Computed values

## TiRhP [P-62m], (10-10) surface, 10.8 Å film
DFT (r2SCAN) results
density of electronic states g(E) within roughly 0.2 eV on either side of the Fermi level: 0.878 states/eV per atom

## V4AuAsN2(11-20) slab [P-6m2, #187], 7.5 Å thick
optPBE-vdW results
density of electronic states g(E) within roughly 0.2 eV on either side of the Fermi level: 0.773 states/eV per atom

## Ta2CN(11-20) slab [P-6m2, #187], 4.5 Å thick
hybrid DFT (HSE06) results
density of electronic states g(E) within roughly 0.2 eV on either side of the Fermi level: 0.497 states/eV per atom

## Ir8Rh, (100) film, about 8 Å thick ({110} on the underlying cubic axes), with Ni for the outermost Ir
DFT (r2SCAN) results
density of electronic states g(E) within roughly 0.2 eV on either side of the Fermi level: 1.157 states/eV per atom
spin polarization near the Fermi level: -6.13 %
maximum local spin moment: 0.898 μ_B